{"compound": "amorphous GaZnO_x (Ga/Zn = 1/5)", "system": "Zn atom (neighbours O at 1.93, 1.95, 1.97 and 2.07 Å; nearest metal Zn at 2.71 Å; 3.67 Å from the defect) at an O vacancy holding one H (charge 0; as H on metal; the missing O was bonded to 4 Zn; nearest metals Zn at 1.8 Å, Zn at 1.9 Å, Zn at 2.1 Å, Zn at 2.4 Å and Zn at 3.6 Å)", "method": "HSE06 on r²SCAN geometries", "remark": "not checked against measurements; a learned potential made the glass; the isotropic part lacks core polarization; this form is never the stable one in HSE06", "⁶⁷Zn isotropic hf coupling [MHz]": 12.0, "principal value of A(⁶⁷Zn) with the smallest magnitude [MHz]": 11.6, "principal value of A(⁶⁷Zn) with the second-largest magnitude [MHz]": 11.7, "zinc-67 principal hyperfine parameter A of largest magnitude [MHz]": 12.6}
{"compound": "amorphous GaZnO_x (Ga/Zn = 2/1)", "system": "Zn atom (neighbours O at 1.94, 1.97, 1.97 and 2.34 Å; nearest metal Ga at 2.98 Å; 3.84 Å from the defect) at an O vacancy (charge +1; the missing O was bonded to 2 Ga and 1 Zn; nearest metals Ga at 1.7 Å, Zn at 2.3 Å, Ga at 3.1 Å, Ga at 3.3 Å and Ga at 3.4 Å)", "method": "LAK on r²SCAN geometries", "remark": "not checked against measurements; a learned potential made the glass; it may ionize in a larger cell; the isotropic part lacks core polarization; this form is never the stable one in HSE06", "⁶⁷Zn isotropic hf coupling [MHz]": 20.8, "principal value of A(⁶⁷Zn) with the smallest magnitude [MHz]": 19.9, "principal value of A(⁶⁷Zn) with the second-largest magnitude [MHz]": 20.5, "zinc-67 principal hyperfine parameter A of largest magnitude [MHz]": 22.0}
{"compound": "amorphous oxide with a metal composition of In:Ga:Zn = 1:4:1", "system": "Zn atom (neighbours O at 1.90, 1.95, 1.97 and 2.16 Å; nearest metal Ga at 2.71 Å; 4.21 Å from the defect) at an O vacancy holding one H (charge 0; as H on metal; the missing O was bonded to 3 Ga and 1 Zn; nearest metals Ga at 1.7 Å, Ga at 1.9 Å, Ga at 2.5 Å, Zn at 2.7 Å and Ga at 3.6 Å)", "method": "r²SCAN", "remark": "not checked against measurements; a learned potential made the glass; it may ionize in a larger cell; the isotropic part lacks core polarization; this form is never the stable one in HSE06", "⁶⁷Zn isotropic hf coupling [MHz]": 14.1, "principal value of A(⁶⁷Zn) with the smallest magnitude [MHz]": 10.5, "principal value of A(⁶⁷Zn) with the second-largest magnitude [MHz]": 12.3, "zinc-67 principal hyperfine parameter A of largest magnitude [MHz]": 19.5}
{"compound": "amorphous oxide with a metal composition of In:Ga:Zn = 1:1:4", "system": "Zn atom (neighbours O at 1.92, 2.02 and 2.14 Å; H at 1.60 Å; nearest metal Zn at 2.99 Å; 1.6 Å from the defect) at an O vacancy holding one H (charge 0; as H on metal; the missing O was bonded to 1 Ga and 2 Zn; nearest metals Zn at 1.7 Å, Ga at 1.8 Å, Zn at 2.1 Å, Zn at 3.1 Å and Zn at 3.2 Å)", "method": "r²SCAN", "remark": "not checked against measurements; a learned potential made the glass; it may ionize in a larger cell; the isotropic part lacks core polarization; this form is never the stable one in HSE06", "⁶⁷Zn isotropic hf coupling [MHz]": 41.0, "principal value of A(⁶⁷Zn) with the smallest magnitude [MHz]": 36.8, "principal value of A(⁶⁷Zn) with the second-largest magnitude [MHz]": 38.5, "zinc-67 principal hyperfine parameter A of largest magnitude [MHz]": 47.8}
{"compound": "amorphous oxide with a metal composition of In:Ga:Zn = 1:2:1", "system": "Zn atom (neighbours O at 1.92, 1.95, 1.98 and 2.09 Å; nearest metal Ga at 3.07 Å; 2.68 Å from the defect) at an O vacancy with one H 3.4 Å away (charge 0; as H on metal; the missing O was bonded to 1 In, 2 Ga and 1 Zn; the metals nearest to the vacant site are In at 1.8 Å, Zn at 2.0 Å, Ga at 2.5 Å, Ga at 3.2 Å and Ga at 3.3 Å)", "method": "HSE06 on r²SCAN geometries", "remark": "not checked against measurements; a learned potential made the glass; the isotropic part lacks core polarization; this form is never the stable one in HSE06", "⁶⁷Zn isotropic hf coupling [MHz]": 14.2, "principal value of A(⁶⁷Zn) with the smallest magnitude [MHz]": 13.0, "principal value of A(⁶⁷Zn) with the second-largest magnitude [MHz]": 13.4, "zinc-67 principal hyperfine parameter A of largest magnitude [MHz]": 16.1}